amorphous Co86B9Nb5 by r2SCAN (remark: a learned potential made the glass) => density (d) 8.675 g/cm3, average coordination number 12.4, bond length averaged over all bonds 2.482 angstrom, ΔE_f 0.0718 eV atom⁻¹
melt-quenched amorphous Ti₀.₆₃Ta₀.₂₄La₀.₁₃O₂.₀₆ by r2SCAN+rVV10 (remark: a learned potential made the glass) => density (d) 5.509 g/cm3, Young's modulus of elasticity 110 GPa, average number of nearest neighbors per cation 5.96, bond length averaged over all bonds 2.044 angstrom, ΔE_f -3.31 eV atom⁻¹
a-Fe₀.₈₂Zr₀.₀₆B₀.₁₂ by r2SCAN (remark: a learned potential made the glass) => density (d) 7.406 g/cm3, average coordination number 12.3, bond length averaged over all bonds 2.557 angstrom, ΔE_f 0.0436 eV atom⁻¹
melt-quenched amorphous Ta₀.₇₅Ga₀.₁₉Al₀.₀₆O₂.₂₅ by r2SCAN+rVV10 (remark: a learned potential made the glass) => density (d) 6.849 g/cm3, Young's modulus of elasticity 84.4 GPa, average number of nearest neighbors per cation 5.30, bond length averaged over all bonds 1.938 angstrom, ΔE_f -2.86 eV atom⁻¹
melt-quenched amorphous Sb₀.₁₅Te₀.₈₅ by a learned potential => mass per unit volume 6.072 g/cm3, number density 28.86 atoms/nm³, average coordination number 3.05
melt-quenched amorphous Ge₀.₃₃₅Se₀.₆₆₅ by a learned potential => mass per unit volume 3.956 g/cm3, number density 31.00 atoms/nm³, average coordination number 2.677
a-Co₀.₇₃Ni₀.₁₅P₀.₁₂ by r2SCAN (remark: a learned potential made the glass) => density (d) 8.413 g/cm3, average coordination number 12.1, bond length averaged over all bonds 2.483 angstrom, ΔE_f -0.0183 eV atom⁻¹
melt-quenched amorphous Al₀.₅₃Hf₀.₂₉Si₀.₁₈O₁.₇₃ by r2SCAN+rVV10 (remark: a learned potential made the glass) => density (d) 5.072 g/cm3, Young's modulus of elasticity 131 GPa, average number of nearest neighbors per cation 4.98, bond length averaged over all bonds 1.893 angstrom, ΔE_f -3.30 eV atom⁻¹
melt-quenched amorphous As₀.₂₁S₀.₇₉ by r2SCAN+rVV10 (remark: a learned potential made the glass) => density (d) 2.524 g/cm3, Young's modulus of elasticity 10.4 GPa, average coordination number 2.21, bond length averaged over all bonds 2.184 angstrom, ΔE_f 0.00906 eV atom⁻¹
melt-quenched amorphous aluminum yttrium silicon oxynitride (Y/(Al+Y+Si) = 0.26, Si/(Al+Y+Si) = 0.14, N/(N+O) = 0.32) by r2SCAN+rVV10 (remark: a learned potential made the glass) => density (d) 3.728 g/cm3, Young's modulus of elasticity 143 GPa, average number of nearest neighbors per cation 4.74, bond length averaged over all bonds 1.997 angstrom, ΔE_f -2.70 eV atom⁻¹
melt-quenched amorphous Ge₀.₁₇Se₀.₈₃ by a learned potential => mass per unit volume 4.023 g/cm3, number density 31.10 atoms/nm³, average coordination number 2.343
melt-quenched amorphous Si₀.₉₄P₀.₀₆O₂.₀₃ by r2SCAN+rVV10 (remark: a learned potential made the glass) => density (d) 2.245 g/cm3, Young's modulus of elasticity 64.3 GPa, average number of nearest neighbors per cation 3.99, bond length averaged over all bonds 1.618 angstrom, ΔE_f -2.91 eV atom⁻¹
amorphous Sb19Ge18Te63 by r2SCAN+rVV10 (remark: a learned potential made the glass) => density (d) 5.697 g/cm3, Young's modulus of elasticity 22.2 GPa, average coordination number 2.73, bond length averaged over all bonds 2.803 angstrom, ΔE_f 0.0254 eV atom⁻¹
amorphous Hf84Ti16 oxide by r2SCAN+rVV10 (remark: a learned potential made the glass) => density (d) 8.732 g/cm3, Young's modulus of elasticity 152 GPa, average number of nearest neighbors per cation 6.35, bond length averaged over all bonds 2.082 angstrom, ΔE_f -3.67 eV atom⁻¹
amorphous Co75B20Nb5 by r2SCAN (remark: a learned potential made the glass) => density (d) 8.401 g/cm3, average coordination number 12.2, bond length averaged over all bonds 2.426 angstrom, ΔE_f 0.0137 eV atom⁻¹
a-Fe₀.₇₅W₀.₀₅B₀.₂ by r2SCAN (remark: a learned potential made the glass) => density (d) 8.200 g/cm3, average coordination number 12.2, bond length averaged over all bonds 2.486 angstrom, ΔE_f 0.0589 eV atom⁻¹
melt-quenched amorphous silicon aluminum boron oxynitride (Al/(Si+Al+B) = 0.33, B/(Si+Al+B) = 0.21, N/(N+O) = 0.45) by r2SCAN+rVV10 (remark: a learned potential made the glass) => density (d) 2.756 g/cm3, Young's modulus of elasticity 155 GPa, average number of nearest neighbors per cation 3.89, bond length averaged over all bonds 1.706 angstrom, ΔE_f -2.05 eV atom⁻¹
a-Al0.57Sr0.23Si0.12Na0.08O1.365 by r2SCAN+rVV10 (remark: a learned potential made the glass) => density (d) 3.228 g/cm3, Young's modulus of elasticity 85.3 GPa, average number of nearest neighbors per cation 4.87, bond length averaged over all bonds 2.092 angstrom, ΔE_f -3.18 eV atom⁻¹
amorphous Sn80Zr14Zn6 oxide by r2SCAN+rVV10 (remark: a learned potential made the glass) => density (d) 6.364 g/cm3, Young's modulus of elasticity 133 GPa, average number of nearest neighbors per cation 5.95, bond length averaged over all bonds 2.080 angstrom, ΔE_f -2.01 eV atom⁻¹
melt-quenched amorphous Al₀.₅₄Si₀.₄₆O₁.₇₃ by r2SCAN+rVV10 (remark: a learned potential made the glass) => density (d) 2.673 g/cm3, Young's modulus of elasticity 95.4 GPa, average number of nearest neighbors per cation 4.20, bond length averaged over all bonds 1.722 angstrom, ΔE_f -3.05 eV atom⁻¹
amorphous Al57Y22Hf21 oxide by r2SCAN+rVV10 (remark: a learned potential made the glass) => density (d) 5.161 g/cm3, Young's modulus of elasticity 128 GPa, average number of nearest neighbors per cation 5.32, bond length averaged over all bonds 2.011 angstrom, ΔE_f -3.48 eV atom⁻¹
melt-quenched amorphous Sn₀.₄₂In₀.₃₉Mg₀.₁₉O₁.₆₂ by r2SCAN+rVV10 (remark: a learned potential made the glass) => density (d) 6.224 g/cm3, Young's modulus of elasticity 118 GPa, average number of nearest neighbors per cation 5.68, bond length averaged over all bonds 2.101 angstrom, ΔE_f -1.94 eV atom⁻¹
melt-quenched amorphous As₀.₃₇Te₀.₁₇Se₀.₄₆ by r2SCAN+rVV10 (remark: a learned potential made the glass) => density (d) 4.714 g/cm3, Young's modulus of elasticity 16.0 GPa, average coordination number 2.38, bond length averaged over all bonds 2.487 angstrom, ΔE_f 0.00292 eV atom⁻¹
melt-quenched amorphous Sn₀.₇₅Al₀.₁₇In₀.₀₈O₁.₈₈ by r2SCAN+rVV10 (remark: a learned potential made the glass) => density (d) 6.136 g/cm3, Young's modulus of elasticity 133 GPa, average number of nearest neighbors per cation 5.70, bond length averaged over all bonds 2.043 angstrom, ΔE_f -1.96 eV atom⁻¹
amorphous Si58B32Al10 oxide by r2SCAN+rVV10 (remark: a learned potential made the glass) => density (d) 2.166 g/cm3, Young's modulus of elasticity 50.3 GPa, average number of nearest neighbors per cation 3.67, bond length averaged over all bonds 1.566 angstrom, ΔE_f -2.83 eV atom⁻¹
amorphous Ge29Si18Se53 by r2SCAN+rVV10 (remark: a learned potential made the glass) => density (d) 4.061 g/cm3, Young's modulus of elasticity 23.8 GPa, average coordination number 2.91, bond length averaged over all bonds 2.410 angstrom, ΔE_f -0.211 eV atom⁻¹
melt-quenched amorphous Nb₀.₅₆Ta₀.₃₄Si₀.₁O₂.₄₅ by r2SCAN+rVV10 (remark: a learned potential made the glass) => density (d) 5.139 g/cm3, Young's modulus of elasticity 76.3 GPa, average number of nearest neighbors per cation 5.39, bond length averaged over all bonds 1.927 angstrom, ΔE_f -2.90 eV atom⁻¹
amorphous Al57Si36Y7 oxide by r2SCAN+rVV10 (remark: a learned potential made the glass) => density (d) 2.961 g/cm3, Young's modulus of elasticity 107 GPa, average number of nearest neighbors per cation 4.39, bond length averaged over all bonds 1.791 angstrom, ΔE_f -3.15 eV atom⁻¹
amorphous Zr57Ti43 by r2SCAN (remark: a learned potential made the glass) => density (d) 5.814 g/cm3, average coordination number 12.0, bond length averaged over all bonds 3.070 angstrom, ΔE_f 0.140 eV atom⁻¹
melt-quenched amorphous Ta₀.₅₇La₀.₄₃O₂.₀₇ by r2SCAN+rVV10 (remark: a learned potential made the glass) => density (d) 7.246 g/cm3, Young's modulus of elasticity 81.5 GPa, average number of nearest neighbors per cation 6.53, bond length averaged over all bonds 2.242 angstrom, ΔE_f -3.39 eV atom⁻¹
amorphous Si50Al29B21 oxide by r2SCAN+rVV10 (remark: a learned potential made the glass) => density (d) 2.267 g/cm3, Young's modulus of elasticity 62.2 GPa, average number of nearest neighbors per cation 3.86, bond length averaged over all bonds 1.627 angstrom, ΔE_f -2.91 eV atom⁻¹
melt-quenched amorphous In₀.₅Sn₀.₂₉Al₀.₂₁O₁.₆₅ by r2SCAN+rVV10 (remark: a learned potential made the glass) => density (d) 6.229 g/cm3, Young's modulus of elasticity 123 GPa, average number of nearest neighbors per cation 5.51, bond length averaged over all bonds 2.071 angstrom, ΔE_f -2.07 eV atom⁻¹